We ran HSE on tetragonal CaGa2Te4 (space group I422, tetragonal) and found that its calculated band gap Eg is 0.8 eV.
We ran an optimally tuned hybrid (PBE-based, with a spin-orbit correction) on GaAl3O6 (space group P-1) and found that its excess of the minimum direct energy gap over Eg as predicted by the optimally tuned hybrid is 0.16 eV.
When Tm2Ti2O7 (space group Fd-3m) is calculated with HSE, the formation enthalpy is -3.5 eV atom⁻¹.
We ran r²SCAN on the (1 0 5) face of tetragonal Fe4Ni3 (space group I4/mmm, tetragonal) and found that its surface formation energy is 2.5 J m⁻².
We ran r2SCAN+rVV10 on orthorhombic ordered ZnTe0.75S0.25 (space group Pmm2, orthorhombic) and found that its total magnetic moment per atom is 0.0 Bohr magnetons per atom.
We ran r2SCAN+U (on a learned potential's structures, which DFT didn't relax again where its forces were small, with any size correction from that potential's own relaxations) on triclinic CuO6Y3 (space group P-1, triclinic) (remark: here with no correction for the supercell's size) and found that its 3D O vacancy migration barrier is 1.59 eV.
When Cu_i in wurtzite MgTe (space group P6_3mc, hexagonal) is calculated with r2SCAN+rVV10 (remark: may include the filling of a band), the binding energy for single-Cu insertion is -2.49 eV.
When monoclinic Ge7Mn4O4S24SnSr8 (space group Cm, monoclinic) is calculated with r²SCAN, the largest local moment is 4.18 μB, the volume magnetization μ0M is 0.00 T and the lowest energy among non-FM spin configurations, referenced to FM is -12 meV per magnetic atom.
We ran r²SCAN on hexagonal InNiPr (space group P-62m, hexagonal) and found that its V/N is 22 Å3/atom.
We ran r²SCAN on the (2 1 1) face of cubic GdHfRh2 (space group Fm-3m, cubic) and found that its surface formation energy is 1.4 J m⁻².
When the (1 0 7) face of orthorhombic Au4Ga4Sr3 (space group Immm, orthorhombic) is calculated with r²SCAN, the E_vac − EF is 3.5 eV.
When the (0001) face of rhombohedral BiSbSnZn (space group R3m, rhombohedral) is calculated with RPBE (remark: relaxed again to a volume 10% larger than its try's), the CO adsorption energy (RPBE) is -0.01 eV, the COOH adsorption energy (RPBE) is 0.33 eV and the E_ads(CO) − E_ads(COOH) (RPBE) is -0.34 eV.
When the (01-11) face of trigonal IrPt2 (space group P-3m1, trigonal) is calculated with r²SCAN, the E_vac − EF is 5.7 eV.
When the (1 1 1) face of orthorhombic InNb12Sn3 (space group Pmmm, orthorhombic) is calculated with GGA-PBEsol, the surface formation energy is 2.2 J m⁻².
We ran HSEsol on triclinic Hg3Mg8Se12Sr (space group P1, triclinic) and found that its calculated band gap Eg is 2.3 eV.
We ran r²SCAN on D8₈ Mn5Si3 and found that its elongation of the equilibrium crystal shape is 1, its Wulff shape flatness is 1.2, its percentage of total facet area from the dominant form in the equilibrium morphology is 35 %, its mean specific surface energy of the Wulff polyhedron is 1.907 J m⁻², its E_form (5 nm NP) is -0.193 eV atom⁻¹ and its sphericity of the Wulff shape is 0.97.